formula & symmetry & functional & bulk modulus B$_{0}$ [GPa] \\
\hline
RbMgCl3 & P63/mmc & r²SCAN+rVV10 & 29 \\
Ag$_{6}$SnF$_{12}$ & R$\bar{3}$ & r2SCAN & 62 \\
YMgBi$_{2}$ & P4/nmm & r²SCAN+rVV10 & 53 \\
SrSn$_{4}$Se$_{6}$ & P1 & r²SCAN+rVV10 & 24 \\